Computed values

B3LYP-D4/C-PCM with 12 explicit outer waters gives [Mn(C$_6$H$_4$N$_3$)(H$_2$O)$_5$]+ in water (octahedral, sextet, ligand bound by 1 ring N; ligand, in any protonation state: benzotriazole) an average Mn–N bond distance to the ligand ring of 2.237 angstrom, a Mn–water bond distance (avg.) of 2.244 angstrom, a number of hydrogen bonds donated to outer-sphere water molecules of 8 and a count of accepted hydrogen bonds from outer-sphere water of 7.